Simulation summary

| formula | theory | remark | result |
|---|---|---|---|
| step in which adsorbed CH₃C(O)NCH₂ and adsorbed O react to give adsorbed CH₃C(O)NCH and adsorbed OH on Ru(10-15) | harmonic transition-state theory on RPBE//rev-vdW-DF2 | - | log10(kf/s⁻¹) at 200 °C, per site at unit coverages -5.6; log10(kf/s⁻¹) at 300 °C, per site at unit coverages -2.4; log10(kf/s⁻¹) at 400 °C, per site at unit coverages -0.2; log10 of the reverse rate constant in s⁻¹ at 300 °C, per site at unit coverages 2.0 |
| the reaction Mo(CH2CHCH2)Cp(CO)2* → Mo(CH2CHCH2)Cp(CO)* + CO* on Mo(110) | harmonic transition-state theory on r2SCAN+rVV10//rev-vdW-DF2 | the same calculation in rev-vdW-DF2 missed its lab check on barriers; it probably has a faster way to split | log10 k_fwd (s⁻¹) at 200 °C 8.5; log10 k_fwd (s⁻¹) at 300 °C 9.3; log10 k_fwd (s⁻¹) at 400 °C 9.9; log10 of the reverse rate constant in s⁻¹ at 300 °C, per site at unit coverages 7.5; log10 of the reaction probability per gas-surface collision at 300 °C 0.0 |